First-principles data

formula & case & functional & remark & result \\
\hline
near-interface V_Ga, fully strained (pseudomorphic) In$_{0.5}$Ga$_{0.5}$As on InP(001) & 8.1 Å into the In0.5Ga0.5As from interface 1, at a site bonded to 4 As, Fermi level at the VBM of In0.5Ga0.5As, against α-Ga & HSE06 & one site in one model; a hybrid's energy for a metal is a doubtful reference; not checked against measurements & formation energy (charge -2) 4.35 eV; formation energy (charge -3) 4.88 eV \\
C at an interstitial site near the interface between (1-100)-oriented 4H-SiC and its SiO$_2$ overlayer & 2.4 Å into the 4H-SiC from interface 1, bonded to 1 C + 2 Si at charge +2, bonded to 1 C + 3 Si at charge -2, Fermi level at the VBM of 4H-SiC, against graphite & HISS & one site in one model; its depth differs with its charge; not checked against measurements & formation energy (charge +2) 3.31 eV; formation energy (charge +1) 4.31 eV; formation energy (charge -1) 8.91 eV; formation energy (charge -2) 12.27 eV \\
CHCHCHC adsorbed on Al/Cu-terminated η2-CuAl(001) (axes b < c < a) & - & RPBE//rev-vdW-DF2 & the same calculation in rev-vdW-DF2 missed its lab check & formation energy (against CH4(g) and H2(g)) 6.23 eV \\
interstitial F in amorphous In-Ga-O with an In/Ga atomic ratio of 2/1 & site where it relaxes to a fluoride ion in the -1 charge state, F coordinated to Ga (1.98 Å) and In (2.26 Å), Fermi level at the CBM, relative to ½F$_2$ & HISS & a learned potential made the glass; not checked against measurements; one site in one model & formation energy (charge -1) -3.52 eV \\
COOH adsorbed on Mo(110) precovered with 1.7 (CH3)3CN per nm² & 1.75 nm² cell & rev-vdW-DF2 & this method missed its lab check on clean surfaces & formation energy (against H2O(g), CH4(g) and H2(g)) 0.46 eV \\
interstitial F in amorphous Ga-Zn oxide (Ga:Zn = 2:1) & mean over sites, Fermi level at the conduction band minimum, against ½F2 & HSE06 & a learned potential made the glass; not checked against measurements & formation energy (charge -1) -3.59 eV \\
Hf(HBr)NBr2 adsorbed on Hf/N-terminated HfN(100) & - & optB88-vdW//rev-vdW-DF2 & the same calculation in rev-vdW-DF2 missed its lab check & formation energy (against Hf(s), HBr(g), NH3(g) and H2(g)) -6.54 eV \\
H interstitial near the interfaces of HfO$_2$ on SiO$_2$ on Si(001) & 0.5 Å into the amorphous SiO2 from interface 4, the lower (001) face of Si against SiO2, bonded to 1 O at charge +1, bonded to 1 Si at charge -1, Fermi level at the VBM of Si, against H2 molecules & HISS & one site in one model; its rebonding leaves an atom further out short of a bond; not checked against measurements & formation energy (charge 0) 1.61 eV \\
oxygen interstitial (O_i) in the vicinity of the monolayer MoS$_2$/a-HfO$_2$ interface & 0.1 Å into the monolayer MoS2 from interface 1, bonded to 1 S at charge 0, bonded to 1 H + 1 Hf at charge -2, Fermi level at the VBM of monolayer MoS2, against O2 molecules & HISS & one site in one model; the defect moves or rebonds away from this site; not checked against measurements & formation energy (charge -2) 2.66 eV \\
CH$_3$CNHCH$_2$ adsorbed on CoSi$_2$(110) exposing both Co and Si atoms & - & optB88-vdW//rev-vdW-DF2 & the same calculation in rev-vdW-DF2 missed its lab check & formation energy (against CH4(g), NH3(g) and H2(g)) 2.41 eV \\
SiH$_2$I on the N(CH$_3$)$_2$-modified TaSi$_2$(10-12) slab (silicon termination, initial N(CH$_3$)$_2$ surface density 3.9 per nm²) & periodic surface cell of 1.53 square nanometres & RPBE//rev-vdW-DF2 & the same calculation in rev-vdW-DF2 missed its lab check on clean surfaces; the surface itself rearranges; the layer rearranges into a higher form than its reference, and a lower one may exist; an adsorbed state may be short-lived & formation energy (against SiH4(g), HI(g) and H2(g)) -0.08 eV; change in adsorption energy from the clean surface (positive if weaker) 0.90 eV \\
N on O's site near the interface of SiO2 on Si(001) & 0.5 Å into the amorphous SiO2 from interface 2, at a site bonded to 2 Si, Fermi level at the VBM of Si, against N2 molecules and O2 molecules & r²SCAN & one site in one model; includes a wider rearrangement of the stack; not checked against measurements & formation energy (charge +1) 5.59 eV \\
cyclic adsorbate cyclo[CH$_2$CH$_2$CH$_2$CH$_2$CH$_2$CH$_2$CH$_2$CH] on an Ir(100) slab & - & r2SCAN+rVV10//rev-vdW-DF2 & the same calculation in rev-vdW-DF2 missed its lab check & formation energy (against CH4(g) and H2(g)) 5.43 eV \\
interstitial oxygen in amorphous indium gallium zinc oxide (In:Ga:Zn = 4:1:1) & site in which it sits as a peroxide ion with charge 0, the two O atoms having In neighbours at 2.15, 2.37 Å and at 2.15, 2.28, 2.38 Å respectively, Fermi level at E$_{CBM}$, μ_O = ½E_tot(O$_2$) & r²SCAN & a learned potential made the glass; not checked against measurements, and a related check on crystals missed; one site in one model; includes a lasting rearrangement of the glass & formation energy (charge -2) -0.62 eV \\
TiCl on the Al(CH$_3$)-modified Al$_3$Ti(110) slab (aluminum termination, initial Al(CH$_3$) surface density 5.7 per nm²) & periodic surface cell of 1.4 square nanometres & rev-vdW-DF2 & this method missed its lab check on clean surfaces; the layer has a lower arrangement that the search missed; the search may have missed a lower arrangement of the layer & formation energy (against Ti(s), HCl(g) and H2(g)) -2.06 eV; change in adsorption energy from the clean surface (positive if weaker) -0.52 eV \\
adsorbed H atom on MnP-structured RhSi(011) (setting b < a < c) with Si termination and a precoverage of 8.8 I per nm² & periodic surface cell of 1.58 square nanometres & optB88-vdW//rev-vdW-DF2 & the same calculation in rev-vdW-DF2 missed its lab check on clean surfaces & formation energy (against H2(g)) -0.21 eV; change in adsorption energy from the clean surface (positive if weaker) 0.10 eV \\
CH$_3$N(CH$_3$)CH$_2$CH$_2$NCH adsorbate on Ni$_2$Al$_3$(10-11), Al-terminated & - & r2SCAN+rVV10//rev-vdW-DF2 & the same calculation in rev-vdW-DF2 missed its lab check & formation energy (against CH4(g), NH3(g) and H2(g)) 3.79 eV \\
interstitial-type Cu defect near the boundary of non-crystalline HfO$_2$ on non-crystalline InGaZn$_4$O$_7$ & 1.7 Å into the amorphous InGaZn4O7 from interface 2, bonded to 4 O at charge +3, bonded to 3 O + 2 Zn at charge +1, Fermi level at the VBM of amorphous InGaZn4O7, against fcc Cu & HISS & one site in one model; includes a wider rearrangement of the stack; the defect moves or rebonds away from this site; its depth differs with its charge; a hybrid's energy for a metal is a doubtful reference; not checked against measurements & formation energy (charge +2) -4.46 eV \\
interstitial H near the Ge(001)/HfO$_2$ interface & 0.4 Å into the Ge from interface 2, the lower (001) face of Ge against HfO2, bonded to 1 O at charge +1, bonded to 1 O at charge -1, Fermi level at the VBM of Ge, against H2 molecules & r²SCAN & one site in one model; includes a wider rearrangement of the stack; the H stays a proton, with its electrons on the stack's own atoms; its depth differs with its charge; not checked against measurements & formation energy (charge -1) 0.72 eV \\
O_i in the interface region of Al$_2$O$_3$ on As-terminated In$_{0.5}$Ga$_{0.5}$As(001) & 5.2 Å into the amorphous Al2O3 from interface 2, the lower As-terminated (001) face of In0.5Ga0.5As against Al2O3, bonded to 3 Al at charge -2, Fermi level at the VBM of In0.5Ga0.5As, against O2 molecules & r²SCAN & one site in one model; not checked against measurements & formation energy (charge -2) -3.25 eV \\
Ti(CH$_3$NCH$_2$)(N(CH$_3$)$_2$)3 surface species on (0001)-oriented, Si/Ti-terminated Ti$_5$Si$_3$ & - & rev-vdW-DF2 & this method missed its lab check; the program warned about an electronic state; some starts fell apart, so it may be short-lived & formation energy (against Ti(s), CH4(g), NH3(g) and H2(g)) 2.76 eV \\
Fe substituting for In near the a-HfO$_2$/a-In$_3$GaZn$_2$O$_8$ interface & 0.7 Å into the amorphous In3GaZn2O8 from interface 2, at a site bonded to 6 O, Fermi level at the VBM of amorphous In3GaZn2O8, against bcc Fe and tetragonal In & r²SCAN & one site in one model; includes a wider rearrangement of the stack; not checked against measurements & formation energy (charge +1) 0.05 eV \\
SiH$_2$* on CsCl-structured RuSi(110), Ru/Si-terminated, precovered with 8.2 Si nm⁻² & periodic surface cell of 0.97 square nanometres & optB88-vdW//rev-vdW-DF2 & the same calculation in rev-vdW-DF2 missed its lab check on clean surfaces & formation energy (against SiH4(g) and H2(g)) -0.95 eV; change in adsorption energy from the clean surface (positive if weaker) -0.24 eV \\
NH$_2$ adsorbate on the CoAl(110) slab with mixed Al–Co termination and a pre-existing I adlayer of 3.3 atoms/nm² & periodic surface cell of 0.91 square nanometres & RPBE//rev-vdW-DF2 & the same calculation in rev-vdW-DF2 missed its lab check on clean surfaces & formation energy (against NH3(g) and H2(g)) -0.18 eV; change in adsorption energy from the clean surface (positive if weaker) -0.07 eV \\
interstitial O in amorphous In-Zn-O with an In/Zn atomic ratio of 2/1 & site where it relaxes to a peroxide ion in the 0 charge state, one O coordinated to In at 2.11 and 2.23 Å, the other to Zn at 1.97 Å and In at 2.20 Å, Fermi level at the CBM, relative to ½O$_2$ & HSE06 & a learned potential made the glass; not checked against measurements, and a related check on crystals missed; a single hole may be bound too weakly; one site in one model; includes a lasting rearrangement of the glass & formation energy (charge -1) 0.24 eV \\
F on O's site in amorphous In-Ga-Zn oxide (In:Ga:Zn = 5:1:3) & at an O site originally bonded to Ga at 1.92 Å, Zn at 2.14 Å, In at 2.26 Å, In at 2.28 Å, Fermi level at the conduction band minimum, against ½F2 and ½O2 & r²SCAN & a learned potential made the glass; not checked against measurements; one site in one model & formation energy (charge +1) -1.12 eV \\
O_i in a melt-quenched a-InGaZnO$_4$ model, dT/dt = -270 K/ps during the quench & at a site where it rests at charge 0 as a peroxide ion, with O bonded to Zn at 2.01 Å, Zn at 2.05 Å, In at 2.34 Å, and O bonded to Zn at 2.06 Å, Ga at 2.14 Å, Fermi level at the conduction band minimum, against ½O2 & HISS & a learned potential made the glass; not checked against measurements, and a related check on crystals missed; one site in one model & formation energy (charge -2) -2.14 eV \\
Al(Me-amd)Cl adsorbed on Al/Cu-terminated θ-CuAl2(101) & Me-amd: N,N'-dimethylacetamidinate & optB88-vdW//rev-vdW-DF2 & the same calculation in rev-vdW-DF2 missed its lab check & formation energy (against Al(s), CH4(g), NH3(g), HCl(g) and H2(g)) 0.71 eV \\
interstitial chlorine in amorphous indium gallium zinc oxide (In:Ga:Zn = 1:1:4) & at a site where it is a chloride anion at net charge -1, Cl bound to Zn neighbors at 2.32 and 2.67 Å, electron chemical potential at the CBM, μ_Cl = ½μ(Cl$_2$) & DD-PBE0 & a learned potential made the glass; not checked against measurements; one site in one model & formation energy (charge -1) -1.81 eV \\
interstitial O near the interface of amorphous SiO2 on amorphous InGaZnO4 & 1.8 Å into the amorphous InGaZnO4 from interface 1, bonded to 1 In + 1 Si + 1 Zn at charge +2, bonded to 1 In + 1 Si + 1 Zn at charge -2, Fermi level at the VBM of amorphous InGaZnO4, against O2 molecules & HSE06 & one site in one model; the defect moves or rebonds away from this site; not converged with the cell's size; its depth differs with its charge; not checked against measurements & formation energy (charge +2) -1.70 eV \\
AlH(CH$_3$) on the Al-terminated (110) surface of Al$_3$Ta precovered with 17.9 Ta/nm² & periodic surface cell of 1.4 square nanometres & optB88-vdW//rev-vdW-DF2 & the same calculation in rev-vdW-DF2 missed its lab check on clean surfaces; an adsorbed state may be short-lived & formation energy (against Al(s) and CH4(g)) -1.79 eV; change in adsorption energy from the clean surface (positive if weaker) -1.75 eV \\
hydrogen interstitial (H_i) in the vicinity of the monolayer WS$_2$/a-HfO$_2$ interface & 0.4 Å into the monolayer WS2 from interface 2, bonded to 1 O at charge +1, bonded to 1 Hf at charge -1, Fermi level at the VBM of monolayer WS2, against H2 molecules & HSE06+D3(BJ) & one site in one model; not checked against measurements & formation energy (charge 0) 1.83 eV; formation energy (charge -1) 3.01 eV \\